{"compound": "tetragonal La₃FeAl₂O₉", "space_group": "P4/mmm", "system": "-2% uniaxial strain along [001]", "method": "DFT (PBEsol)", "strain averaged over the two transverse directions [%]": 0.525}